DFT results

Task: estimate the r2SCAN on r2SCAN+rVV10 geometries result for an isolated slab with 6 metal-atom layers built from bulk ferroelectric Pca21 HfO2 in the (001) orientation (polar axis c, 1×2 cell, with 2 × (OH⁻ added on the positive face and H⁺ added on the negative face), doped with 1 Al for Hf and 1 interstitial H per 52 Å² cell, dopants in the middle layers) (remark: not checked against measurements).
Answer: energy to incorporate Al from α-Al₂O₃ and H2O while expelling monoclinic HfO2 0.590 eV per Al

Task: estimate the r2SCAN+rVV10 result for a free-standing (-111) film of 6 cation layers cut from monoclinic (P21/c) ZrO2 (bare, doped with 2 Al for Zr and 1 O vacancy per 44 Å² cell, dopants in the second cation layer) (remark: not checked against measurements).
Answer: Al solution energy referenced to α-Al2O3 and m-ZrO2 1.104 eV per Al and vacuum-level step change ΔΔE_vac (doped minus undoped, dopant side minus opposite side) -0.20 eV